Computed values

r²SCAN+rVV10 with PBEsol's Born charges and ε∞ run on rutile-type TiO2 with 2 V on the Ti sublattice and 2 N on the O sublattice per 8-formula-unit cell, energetically most favorable arrangement found, no external stress, P1 space group, axes of the rutile parent cell with a ≤ b, single-domain fixed-cell response at 0 K (remark: this method missed its lab check; the cell is polar, so this may be a frozen ferroelectric's response; undoped rutile TiO2 comes out much too soft) finished: mean static permittivity = 87.8, static permittivity along a = 82.7, static permittivity along b = 74.4, static permittivity along c = 106
r2SCAN run on tetragonal (P42/nmc) HfO2 with Ca on 6.25% of the cation sites and compensating vacancies on 3.12% of the O sites, clamped to the polar phase's (111) plane at 0% biaxial strain, in its own lowest orientation, one quasi-random Hf30Ca2O62 cell (remark: the same calculation in r2SCAN+rVV10 missed its lab check; the tetragonal cell is distorted, and is tetragonal only on average) finished: mean static permittivity (at fixed strain) = 27.5, static permittivity normal to the film (at fixed strain, with its fourfold axis at about 55° to the film's normal) = 27.2, lowest principal static permittivity (at fixed strain) = 23.5, middle principal static permittivity (at fixed strain) = 27.7, highest principal static permittivity (at fixed strain) = 31.2
r²SCAN+rVV10 run on monoclinic (P21/c) HfO2 with Ta on 3.12% of the cation sites and N on 1.56% of the anion sites, stress-free, one quasi-random Hf31TaO63N cell finished: mean static permittivity (at fixed strain) = 17.7, lowest principal static permittivity (at fixed strain) = 14.3, middle principal static permittivity (at fixed strain) = 18.6, highest principal static permittivity (at fixed strain) = 20.0
r2SCAN run on Mg-doped monoclinic ZrO2 (P21/c) with Mg on 6.25% of cation sites and charge-compensating vacancies on 3.12% of O sites, 0 GPa, Zr30Mg2O62 quasirandom supercell, single configuration finished: mean static permittivity (at fixed strain) = 19.2, lowest principal static permittivity (at fixed strain) = 16.6, middle principal static permittivity (at fixed strain) = 20.0, highest principal static permittivity (at fixed strain) = 20.9
LDA run on Hf0.5Zr0.5O2:Er (Pca2₁, 18.8% cation-site substitution, 4.69% of O sites vacant for charge balance), 0 GPa, Hf13Zr13Er6O61 quasirandom supercell, single configuration (remark: the polar phase is strongly distorted; a more distorted form of the stress-free polar phase is lower) finished: mean static permittivity (at fixed strain) = 31.3, static permittivity along the long axis a (at fixed strain) = 21.4, static permittivity along b (at fixed strain) = 25.2, static permittivity along the polar axis c (at fixed strain) = 47.4
r2SCAN run on tetragonal (P42/nmc) Hf0.5Zr0.5O2 with Ba on 3.12% of the cation sites and compensating vacancies on 1.56% of the O sites, clamped to the polar phase's (001) plane at -2% biaxial strain, in its own lowest orientation, one quasi-random Zr16Hf15BaO63 cell (remark: the same calculation in r2SCAN+rVV10 missed its lab check; the tetragonal cell is distorted, and is tetragonal only on average) finished: mean static permittivity (at fixed strain) = 33.6, static permittivity normal to the film (at fixed strain, with its fourfold axis along the film's normal) = 24.3, lowest principal static permittivity (at fixed strain) = 24.3, middle principal static permittivity (at fixed strain) = 34.0, highest principal static permittivity (at fixed strain) = 42.7
PBEsol run on yttrium- and vanadium-doped TiO2 anatase (1 Y and 1 V in place of titanium in 8 formula units), most stable arrangement identified, unstressed, Cm (No. 8), ideal anatase frame with a ≤ b, mechanically clamped monodomain at 0 K (remark: the same calculation in r2SCAN+rVV10 missed its lab check; a very soft mode makes the permittivity uncertain along one axis; functionals disagree over twofold along one direction; functionals give different space groups; the cell is polar, so this may be a frozen ferroelectric's response) finished: mean static permittivity = 157, static permittivity along a = 391, static permittivity along b = 58.6, static permittivity along c = 22.4
PBEsol run on anatase-type TiO2 doped with 2 Ti-site Sc and 2 O-site Cl per 8 formula units, most stable of the configurations tested, unstressed P1 structure, axes as in ideal anatase with a ≤ b, single-domain constant-strain values at 0 K (remark: the same calculation in r2SCAN+rVV10 missed its lab check) finished: mean static permittivity = 24.6, static permittivity along a = 28.2, static permittivity along b = 38.9, static permittivity along c = 6.81
r²SCAN+rVV10 run on La-Nb co-doped m-HfO2 (P21/c), 6.25 cat% La and 6.25 cat% Nb, 0 GPa, Hf28La2Nb2O64 quasirandom supercell, single configuration finished: mean static permittivity (at fixed strain) = 19.3, lowest principal static permittivity (at fixed strain) = 15.5, middle principal static permittivity (at fixed strain) = 20.4, highest principal static permittivity (at fixed strain) = 22.1
r2SCAN run on P42/nmc tetragonal ZrO2, La on 6.25% of cation sites, compensating O vacancies on 1.56% of O sites, coherent with the (001) plane of the polar phase at -3% biaxial strain, in its own most stable orientation, one SQS supercell (Zr30La2O63) (remark: the same calculation in r2SCAN+rVV10 missed its lab check; functionals disagree widely) finished: mean static permittivity (at fixed strain) = 63.6, static permittivity normal to the film (at fixed strain, with its fourfold axis along the film's normal) = 19.8, lowest principal static permittivity (at fixed strain) = 19.8, middle principal static permittivity (at fixed strain) = 50.4, highest principal static permittivity (at fixed strain) = 120.5
LDA run on Pca2₁ HfO2 with 6.25% Ce on the cation sites, (001) film, in-plane biaxial strain -2%, a single quasi-random Hf30Ce2O64 configuration (remark: not checked against measurements) finished: mean static permittivity (at fixed strain) = 21.1, static permittivity normal to the film (at fixed strain) = 22.0, mean optical permittivity = 5.35, static permittivity along the long axis a (at fixed strain) = 18.7, static permittivity along b (at fixed strain) = 22.6, static permittivity along the polar axis c (at fixed strain) = 22.0
LDA run on CaTiO3 perovskite, (001) film clamped to the lattice of SrVO3, space group P21/m, pseudocubic axes a ≤ b, single domain at 0 K and fixed strain (remark: the same calculation in r2SCAN+rVV10 missed its lab check; functionals disagree over twofold along one direction; r2SCAN+rVV10 overestimates undoped CaTiO3's permittivity) finished: mean static permittivity = 222, static permittivity normal to the film = 174, static permittivity along a = 237, static permittivity along b = 257, static permittivity along c = 173
LDA run on rutile-type TiO2 with 1 substitutional Ga on the Ti sublattice and 1 interstitial Li per 8-formula-unit cell, lowest arrangement found, stress-free, space group P-1, the ideal rutile cell's axes a ≤ b, single domain at 0 K and fixed strain (remark: the same calculation in r2SCAN+rVV10 missed its lab check; functionals disagree over twofold along one direction; undoped rutile TiO2 comes out much too soft) finished: mean static permittivity = 106, static permittivity along a = 83.3, static permittivity along b = 124, static permittivity along c = 110
LDA run on Hf0.5Zr0.5O2 in the monoclinic P21/c phase with cation-site fractions of 12.5% Al and 6.25% Ge and a compensating O-site vacancy fraction of 3.12%, 0 GPa, Hf13Zr13Al4Ge2O62 quasirandom supercell, single configuration finished: mean static permittivity (at fixed strain) = 18.9, lowest principal static permittivity (at fixed strain) = 16.4, middle principal static permittivity (at fixed strain) = 19.1, highest principal static permittivity (at fixed strain) = 21.1
PBEsol run on r-TiO2 (rutile phase), monodomain epitaxial (111) film, misfit strain -0.5%, C2/m symmetry, a ≤ b in the ideal rutile setting, at 0 K and constant strain (remark: the same calculation in r2SCAN+rVV10 missed its lab check; functionals disagree over twofold along one direction; its symmetry isn't settled; undoped rutile TiO2 comes out much too soft) finished: mean static permittivity = 442, static permittivity normal to the film = 650, static permittivity along a = 293, static permittivity along b = 293, static permittivity along c = 740
LDA run on P42/nmc tetragonal HfO2, Ca on 3.12% of cation sites, compensating O vacancies on 1.56% of O sites, coherent with the (111) plane of the polar phase at +3% biaxial strain, in its own most stable orientation, one SQS supercell (Hf31CaO63) (remark: the same calculation in r2SCAN+rVV10 missed its lab check; the tetragonal cell is distorted, and is tetragonal only on average) finished: mean static permittivity (at fixed strain) = 25.0, static permittivity normal to the film (at fixed strain, with its fourfold axis at about 55° to the film's normal) = 22.1, lowest principal static permittivity (at fixed strain) = 21.1, middle principal static permittivity (at fixed strain) = 24.6, highest principal static permittivity (at fixed strain) = 29.3
LDA run on monoclinic ZrO2 (P21/c) with uncompensated O vacancies on 1.56% of O sites, Zr32O63 cell at its equilibrium lattice parameters (remark: not checked against measurements) finished: mean static permittivity (at fixed strain) = 19.6, mean optical permittivity = 5.54, lowest principal static permittivity (at fixed strain) = 15.8, middle principal static permittivity (at fixed strain) = 20.5, highest principal static permittivity (at fixed strain) = 22.5
r²SCAN+rVV10 run on silicon-doped tetragonal-phase HfO2 (P42/nmc), doping level 12.5% of cation sites, 0 GPa, Hf28Si4O64 quasirandom supercell, single configuration (remark: this method missed its lab check; the tetragonal cell is distorted, and is tetragonal only on average; the cell is held, and may deform if free) finished: mean static permittivity (at fixed strain) = 25.9, lowest principal static permittivity (at fixed strain) = 17.0, middle principal static permittivity (at fixed strain) = 26.1, highest principal static permittivity (at fixed strain) = 34.8
LDA run on cerium-doped tetragonal-phase ZrO2 (P42/nmc), doping level 6.25% of cation sites, coherent with the (001) plane of the polar phase at -1% biaxial strain, in its own most stable orientation, one SQS supercell (Zr30Ce2O64) (remark: the same calculation in r2SCAN+rVV10 missed its lab check) finished: mean static permittivity (at fixed strain) = 38.6, static permittivity normal to the film (at fixed strain, with its fourfold axis in the film's plane) = 47.8, lowest principal static permittivity (at fixed strain) = 21.3, middle principal static permittivity (at fixed strain) = 46.7, highest principal static permittivity (at fixed strain) = 47.8
r2SCAN run on polar orthorhombic (Pca21) ZrO2 with Sr on 3.12% of the cation sites and compensating vacancies on 1.56% of the O sites, (111) film at +2% biaxial strain, one quasi-random Zr31SrO63 cell (remark: not checked against measurements) finished: mean static permittivity (at fixed strain) = 29.0, static permittivity normal to the film (at fixed strain) = 28.1, mean optical permittivity = 4.95, static permittivity along the long axis a (at fixed strain) = 23.3, static permittivity along b (at fixed strain) = 30.8, static permittivity along the polar axis c (at fixed strain) = 33.0
LDA run on a (100) superlattice of rutile TiO2 and SnO2, 3 and 3 cation planes in turn, stress-free, space group P2, the ideal rutile cell's axes, single domain at 0 K and fixed strain (remark: the same calculation in r2SCAN+rVV10 missed its lab check; the cell is polar, so this may be a frozen ferroelectric's response; undoped rutile TiO2 comes out much too soft) finished: mean static permittivity = 36.2, static permittivity normal to the layers = 21.3, static permittivity along a = 21.3, static permittivity along b = 38.1, static permittivity along c = 49.2
r2SCAN run on Sr-doped monoclinic Hf0.5Zr0.5O2 (P21/c) with Sr on 6.25% of cation sites and charge-compensating vacancies on 3.12% of O sites, coherent with the (001) plane of the polar phase at 0% biaxial strain, in its own most stable orientation, one SQS supercell (Hf15Zr15Sr2O62) (remark: not checked against measurements) finished: mean static permittivity (at fixed strain) = 19.1, static permittivity normal to the film (at fixed strain, with its long axis along the film's normal and its twofold axis in the film's plane) = 16.4, mean optical permittivity = 4.61, lowest principal static permittivity (at fixed strain) = 16.0, middle principal static permittivity (at fixed strain) = 20.4, highest principal static permittivity (at fixed strain) = 20.7
PBEsol run on tetragonal (P42/nmc) Hf0.5Zr0.5O2 with Gd on 6.25% of the cation sites and compensating vacancies on 1.56% of the O sites, clamped to the polar phase's (111) plane at +3% biaxial strain, in its own lowest orientation, one quasi-random Hf15Zr15Gd2O63 cell (remark: the same calculation in r2SCAN+rVV10 missed its lab check; the tetragonal cell is distorted, and is tetragonal only on average) finished: mean static permittivity (at fixed strain) = 34.1, static permittivity normal to the film (at fixed strain, with its fourfold axis at about 55° to the film's normal) = 24.9, lowest principal static permittivity (at fixed strain) = 23.7, middle principal static permittivity (at fixed strain) = 28.7, highest principal static permittivity (at fixed strain) = 49.9
PBEsol run on Pca2₁ Hf0.5Zr0.5O2 with 6.25% Ti on the cation sites, (111) film, in-plane biaxial strain 0%, a single quasi-random Hf15Zr15Ti2O64 configuration (remark: not checked against measurements) finished: mean static permittivity (at fixed strain) = 26.6, static permittivity normal to the film (at fixed strain) = 26.3, mean optical permittivity = 5.47, static permittivity along the long axis a (at fixed strain) = 23.1, static permittivity along b (at fixed strain) = 29.5, static permittivity along the polar axis c (at fixed strain) = 27.2